| Formula | Case | Functional | Remark | Result |
|---|---|---|---|---|
| La-doped 180° (010) domain wall (La on the Hf site) in the polar orthorhombic Pca2_1 phase of HfO2 | with the tetragonal pattern kept and the polar layers in register, at -1% biaxial strain across the polar axis, charge -1, defect at (0, 0, 0) of the non-polar parent's cell, one defect per 53 Å² of wall, wall moving with oxygen staying in its cation tetrahedron | r2SCAN on r2SCAN+rVV10 geometries | not checked against measurements; the wall slides freely from some places; uncorrected for its images' field, which can attract the wall | barrier for the wall to step through the defect (easier direction) 0.026 eV; barrier for the wall to step through the defect (harder direction) 0.549 eV; highest overall climb for the wall to pass the defect (easier direction) 0.506 eV; highest overall climb for the wall to pass the defect (harder direction) 0.753 eV |
| a vacancy of O at the 180° domain wall on (010) in polar orthorhombic (Pca21) HfO2 | with the tetragonal pattern kept and the polar layers in register, charge +2, defect at (0.25, 0.75, 0.25) of the non-polar parent's cell, 3-fold O site, one defect per 106 Å² of wall, wall moving with oxygen staying in its cation tetrahedron | PBEsol on r2SCAN+rVV10 geometries | not checked against measurements; a lower form on the path isn't counted; uncorrected for its images' field, which can attract the wall | barrier for the wall to step through the defect (easier direction) 0.029 eV; barrier for the wall to step through the defect (harder direction) 0.029 eV; highest overall climb for the wall to pass the defect (easier direction) 0.794 eV; highest overall climb for the wall to pass the defect (harder direction) 0.806 eV |
| polar orthorhombic Pca2₁ Hf0.5Zr0.5O2 with an O vacancy at the 180° domain wall on (100) | with the tetragonal pattern reversed and the polar layers in register, cations ordered in planes that alternate along c, charge 0, defect at (0.25, 0.25, 0.25) of the non-polar parent's cell, 4-fold O site, one defect per 51 Å² of wall, wall moving with oxygen crossing the cation plane | HSE06 on r2SCAN+rVV10 geometries | not checked against measurements | barrier for the wall to step through the defect (easier direction) 0.054 eV; barrier for the wall to step through the defect (harder direction) 0.196 eV; highest overall climb for the wall to pass the defect (easier direction) 0.212 eV; highest overall climb for the wall to pass the defect (harder direction) 0.231 eV; barrier for the same area of wall without the defect 0.106 eV |
| Sc_Al–V_N pair at the 180° (10-10) DW in wurtzite-phase AlN | zigzag IDB*, defect charge +1 e, positions (0.333, 0.667, 0) and (0.667, 0.333, 0) in fractions of the non-polar parent unit cell, 1 defect/93 Å² of domain wall, wall constrained to stay flat while moving | HSE06 on r2SCAN+rVV10 geometries | not checked against measurements; uncorrected for its images' field, which can attract the wall | barrier for the wall to step through the defect (easier direction) 2.260 eV; barrier for the wall to step through the defect (harder direction) 2.381 eV; highest overall climb for the wall to pass the defect (easier direction) 3.352 eV; highest overall climb for the wall to pass the defect (harder direction) 3.361 eV |
| Y dopant on the Al sublattice at the (10-10)-plane 180° domain wall in wurtzite AlN | zigzag IDB*, ε_xx = ε_yy = -2% with z along the polar axis, charge q = 0, 1 defect per 92 Å² of domain wall, wall displaced as a flat plane | LDA on r2SCAN+rVV10 geometries | not checked against measurements | barrier for the wall to step through the defect (easier direction) 3.930 eV; barrier for the wall to step through the defect (harder direction) 3.980 eV; highest overall climb for the wall to pass the defect (easier direction) 4.038 eV; highest overall climb for the wall to pass the defect (harder direction) 4.079 eV; barrier for the same area of wall without the defect 3.702 eV |
| Ga dopant on the Al sublattice at the (11-20)-plane 180° domain wall in wurtzite AlN | armchair 180° wall, charge state 0, A = 107 Å² per defect, wall moved as a whole and held flat | r2SCAN+rVV10 | not checked against measurements | barrier for the wall to step through the defect (easier direction) 2.046 eV; barrier for the wall to step through the defect (harder direction) 2.046 eV; highest overall climb for the wall to pass the defect (easier direction) 2.163 eV; highest overall climb for the wall to pass the defect (harder direction) 2.163 eV; barrier for the same area of wall without the defect 2.042 eV |
| B dopant on the Al sublattice at the (11-20)-plane 180° domain wall in wurtzite AlN | armchair 180° wall, charge state 0, A = 107 Å² per defect, wall moved as a whole and held flat | r2SCAN+rVV10 | not checked against measurements | barrier for the wall to step through the defect (easier direction) 2.007 eV; barrier for the wall to step through the defect (harder direction) 2.007 eV; highest overall climb for the wall to pass the defect (easier direction) 2.254 eV; highest overall climb for the wall to pass the defect (harder direction) 2.254 eV; barrier for the same area of wall without the defect 2.042 eV |
| Ge dopant on the Al sublattice at the (10-10)-plane 180° domain wall in wurtzite AlN | zigzag-type IDB*, defect charge state +1, defect coverage of one per 93 Å² of wall, planar wall displacement | PBEsol on r2SCAN+rVV10 geometries | not checked against measurements; uncorrected for its images' field, which can attract the wall | barrier for the wall to step through the defect (easier direction) 3.071 eV; barrier for the wall to step through the defect (harder direction) 3.192 eV; highest overall climb for the wall to pass the defect (easier direction) 3.177 eV; highest overall climb for the wall to pass the defect (harder direction) 3.192 eV |
| Gd-doped 180° (100) domain wall (Gd on the Hf site) in the polar orthorhombic Pca2_1 phase of Hf0.5Zr0.5O2 | same tetragonal pattern in both domains, no polar-layer offset, cation species alternating by plane along [001], defect charge -1, site (0, 0, 0) of the nonpolar parent cell, wall area per defect 51 Å², wall moving by the shift-inside path (O stays within its cation tetrahedron) | PBEsol on r2SCAN+rVV10 geometries | not checked against measurements; the fixed cell favours places midway through a step; depends on the cell's width; uncorrected for its images' field, which can attract the wall | barrier for the wall to step through the defect (easier direction) 0.041 eV; barrier for the wall to step through the defect (harder direction) 0.042 eV; highest overall climb for the wall to pass the defect (easier direction) 0.360 eV; highest overall climb for the wall to pass the defect (harder direction) 0.371 eV |
| zirconium on the hafnium sublattice at the 90-degree head-to-tail (011) domain wall in Pca21-phase HfO2 | b/c-exchange twin generated by (a,c,b), defect carrying charge 0 at (0.5, 0.5, 0) in the high-symmetry nonpolar cell, 1 per 74 Å² of twin wall, each O ion keeps its cation tetrahedron as the wall shifts | r2SCAN+rVV10 | not checked against measurements | barrier for the wall to step through the defect (easier direction) 0.045 eV; barrier for the wall to step through the defect (harder direction) 0.097 eV; highest overall climb for the wall to pass the defect (easier direction) 0.124 eV; highest overall climb for the wall to pass the defect (harder direction) 0.124 eV; barrier for the same area of wall without the defect 0.069 eV |
| Ce-doped 180° (100) domain wall (Ce on the Hf site) in the polar orthorhombic Pca2_1 phase of HfO2 | tetragonal mode preserved across the wall, polar layers in registry, charge state 0, defect at (0, 0, 0) in the nonpolar parent cell, one defect per 51 Å² of wall, wall motion with O remaining inside its cation tetrahedron | PBEsol on r2SCAN+rVV10 geometries | not checked against measurements; the fixed cell favours places midway through a step; depends on the cell's width | barrier for the wall to step through the defect (easier direction) 0.079 eV; barrier for the wall to step through the defect (harder direction) 0.081 eV; highest overall climb for the wall to pass the defect (easier direction) 0.418 eV; highest overall climb for the wall to pass the defect (harder direction) 0.422 eV |
| La dopant on the Ga sublattice at the (10-10)-plane 180° domain wall in wurtzite GaN | zigzag-type IDB*, defect charge state 0, defect coverage of one per 99 Å² of wall, planar wall displacement | HSE06 on r2SCAN+rVV10 geometries | not checked against measurements | barrier for the wall to step through the defect (easier direction) 3.488 eV; barrier for the wall to step through the defect (harder direction) 3.761 eV; highest overall climb for the wall to pass the defect (easier direction) 3.630 eV; highest overall climb for the wall to pass the defect (harder direction) 3.761 eV; barrier for the same area of wall without the defect 3.425 eV |
| Y-doped 180° (010) domain wall (Y on the Hf site) in the polar orthorhombic Pca2_1 phase of HfO2 | with the tetragonal pattern reversed and the polar layers in register, which is locally Pbca, charge -1, defect at (0, 0, 0) of the non-polar parent's cell, one defect per 53 Å² of wall, wall moving with oxygen staying in its cation tetrahedron | HSE06 on r2SCAN+rVV10 geometries | not checked against measurements; uncorrected for its images' field, which can attract the wall | barrier for the wall to step through the defect (easier direction) 1.789 eV; barrier for the wall to step through the defect (harder direction) 1.814 eV; highest overall climb for the wall to pass the defect (easier direction) 2.111 eV; highest overall climb for the wall to pass the defect (harder direction) 2.153 eV |
| Sc_Al–O_N pair at the 180° (21-30) domain wall in wurtzite AlN | IDB* structure, kink-kink separation 2.5 cells, kink-mediated wall motion using the existing kinks, charge q = +1, defect at (0.333, 0.667, 0) + (0.667, 0.333, 0) in nonpolar-parent fractional coordinates, areal density 1/(82 Å²) on the wall | PBEsol on r2SCAN+rVV10 geometries | not checked against measurements; uncorrected for its images' field, which can attract the wall | barrier for the wall to step through the defect (easier direction) 0.363 eV; barrier for the wall to step through the defect (harder direction) 0.364 eV; highest overall climb for the wall to pass the defect (easier direction) 1.212 eV; highest overall climb for the wall to pass the defect (harder direction) 1.222 eV |
| Ge-doped 180° (010) domain wall (Ge on the Zr site) in the polar orthorhombic Pca2_1 phase of ZrO2 | tetragonal mode preserved across the wall, polar layers in registry, charge state 0, defect at (0, 0, 0) in the nonpolar parent cell, one defect per 54 Å² of wall, wall motion with O remaining inside its cation tetrahedron | r2SCAN+rVV10 | not checked against measurements; the wall slides freely from some places | barrier for the wall to step through the defect (easier direction) 0.037 eV; barrier for the wall to step through the defect (harder direction) 0.278 eV; highest overall climb for the wall to pass the defect (easier direction) 0.781 eV; highest overall climb for the wall to pass the defect (harder direction) 0.781 eV |
| missing N atom at the 180° domain boundary on (10-10) in wurtzite-phase AlN | zigzag-type IDB*, defect charge state +3, defect coverage of one per 185 Å² of wall, planar wall displacement | HSE06 on r2SCAN+rVV10 geometries | not checked against measurements; the path didn't fully converge; uncorrected for its images' field, which can attract the wall | barrier for the wall to step through the defect (easier direction) 4.143 eV; barrier for the wall to step through the defect (harder direction) 5.173 eV; highest overall climb for the wall to pass the defect (easier direction) 6.458 eV; highest overall climb for the wall to pass the defect (harder direction) 6.463 eV |
| Y_Zr–V_O pair at the 180° domain wall lying in the (010) plane of the polar o-phase (Pca2₁) of ZrO2 | tetragonal distortion in antiphase across a Pbca-like boundary, polar layers not offset, net charge +1, pair at nonpolar parent coordinates (0, 0, 0) and (0.25, -0.25, -0.25), O site of coordination number 3, 54 Å² of boundary per pair, boundary motion with O traversing the cation plane | PBEsol on r2SCAN+rVV10 geometries | not checked against measurements; the defect partly reverses its neighbours; the defect changes its form as the wall passes; a layer can be half reversed, so the wall's places are only nominal; a lower path may be missing; uncorrected for its images' field, which can attract the wall | barrier for the wall to step through the defect (easier direction) 0.911 eV; barrier for the wall to step through the defect (harder direction) 1.157 eV; highest overall climb for the wall to pass the defect (easier direction) 1.206 eV; highest overall climb for the wall to pass the defect (harder direction) 1.343 eV |
| missing Ga atom at the 180° domain boundary on (10-10) in wurtzite-phase GaN | zigzag-type IDB*, defect charge state -3, defect coverage of one per 99 Å² of wall, planar wall displacement | r2SCAN+rVV10 | not checked against measurements; uncorrected for its images' field, which can attract the wall | barrier for the wall to step through the defect (easier direction) 2.054 eV; barrier for the wall to step through the defect (harder direction) 3.022 eV; highest overall climb for the wall to pass the defect (easier direction) 4.133 eV; highest overall climb for the wall to pass the defect (harder direction) 4.202 eV |
| Mg-doped 180° (010) domain wall (Mg on the Zr site) in the polar orthorhombic Pca2_1 phase of ZrO2 | Pbca-type wall (tetragonal X_2⁻ mode changes sign, polar layers in register), net charge -2, defect at fractional position (0, 0, 0) of the nonpolar parent, wall area 54 Å² per defect, wall migration by the shift-across path (O crosses the cation plane) | r2SCAN+rVV10 | not checked against measurements; uncorrected for its images' field, which can attract the wall | barrier for the wall to step through the defect (easier direction) 0.721 eV; barrier for the wall to step through the defect (harder direction) 0.771 eV; highest overall climb for the wall to pass the defect (easier direction) 0.739 eV; highest overall climb for the wall to pass the defect (harder direction) 0.771 eV |
| N-doped 180° (100) domain wall (N on the O site) in the polar orthorhombic Pca2_1 phase of HfO2 | no sign change of the tetragonal X_2⁻ mode, polar layers in register, net charge -1, defect at fractional position (0.25, 0.75, 0.25) of the nonpolar parent, O site with CN = 3, wall area 51 Å² per defect, wall migration by the shift-inside path (O stays in its cation tetrahedron) | PBEsol on r2SCAN+rVV10 geometries | not checked against measurements; the fixed cell favours places midway through a step; depends on the cell's width; uncorrected for its images' field, which can attract the wall | barrier for the wall to step through the defect (easier direction) 0.237 eV; barrier for the wall to step through the defect (harder direction) 0.368 eV; highest overall climb for the wall to pass the defect (easier direction) 0.386 eV; highest overall climb for the wall to pass the defect (harder direction) 0.396 eV |
| H⁺ attached to O at the 180° (100) DW in polar o-phase HfO2 (Pca2_1) | with the tetragonal pattern reversed and the polar layers in register, charge +1, defect at (0.25, 0.75, 0.25) of the non-polar parent's cell, 3-fold O site, one defect per 51 Å² of wall, wall moving with oxygen crossing the cation plane | r2SCAN on r2SCAN+rVV10 geometries | not checked against measurements; uncorrected for its images' field, which can attract the wall | barrier for the wall to step through the defect (easier direction) 0.003 eV; barrier for the wall to step through the defect (harder direction) 0.219 eV; highest overall climb for the wall to pass the defect (easier direction) 0.456 eV; highest overall climb for the wall to pass the defect (harder direction) 0.462 eV |
| Sc-doped 180° (010) domain wall (Sc on the Hf site) in the polar orthorhombic Pca2_1 phase of Hf0.5Zr0.5O2 | same tetragonal pattern in both domains, no polar-layer offset, cation species alternating by plane along [001], defect charge -1, site (0, 0, 0) of the nonpolar parent cell, wall area per defect 53 Å², wall moving by the shift-inside path (O stays within its cation tetrahedron) | r2SCAN+rVV10 | not checked against measurements; uncorrected for its images' field, which can attract the wall | barrier for the wall to step through the defect (easier direction) 0.074 eV; barrier for the wall to step through the defect (harder direction) 0.196 eV; highest overall climb for the wall to pass the defect (easier direction) 0.320 eV; highest overall climb for the wall to pass the defect (harder direction) 0.320 eV |
| Fe in place of Ga at the 180° domain wall on (10-10) in wurtzite GaN | the zigzag inversion boundary IDB*, charge 0, one defect per 99 Å² of wall, wall moving held flat | LDA on r2SCAN+rVV10 geometries | not checked against measurements | barrier for the wall to step through the defect (easier direction) 3.196 eV; barrier for the wall to step through the defect (harder direction) 3.269 eV; highest overall climb for the wall to pass the defect (easier direction) 3.544 eV; highest overall climb for the wall to pass the defect (harder direction) 3.545 eV; barrier for the same area of wall without the defect 3.459 eV |
| Sr dopant on the Zn sublattice at the (21-30)-plane 180° domain wall in wurtzite ZnO | IDB* domain wall, kink-to-kink distance 2½ cells, step carried by the kinks already present, charge state q = 0, planar defect density of 1 per 89 Å² of wall | r2SCAN on r2SCAN+rVV10 geometries | not checked against measurements | barrier for the wall to step through the defect (easier direction) 0.383 eV; barrier for the wall to step through the defect (harder direction) 0.395 eV; highest overall climb for the wall to pass the defect (easier direction) 0.679 eV; highest overall climb for the wall to pass the defect (harder direction) 0.695 eV; barrier for the same area of wall without the defect 0.486 eV |